Q: What does HSE06 on r2SCAN geometries give for substitutional Se on the N site at a pure-screw threading dislocation (b = c) in gallium nitride (GaN) in P6₃mc (b = [0001], line direction [0001], lowest-energy core found, one defect every 10.4 Å along the line) (remark: not checked against measurements)?
A: The thermodynamically stable defect charge state at the core, midgap Fermi level is 1 e, the stable q (bulk site, EF − EV = Eg/2) is 1 e and the core-site defect level (+1/-1) above bulk Ev is 2.53 eV.